DFT results

diamond cubic silicon, scandium interstitial, charge +1, spin 1, about C3v symmetry, nucleus: Si with 4 Si at 2.35 to 2.36 Å, 4.53 Å from the atom with the most spin, mean of 6 alike by PBEsol on HSE06 geometries (remark: the ground state is unsure; the isotropic part lacks core polarization) => isotropic ²⁹Si hyperfine coupling a -14.3 MHz, axial ²⁹Si hyperfine coupling b (A∥ = a + 2b) -0.11 MHz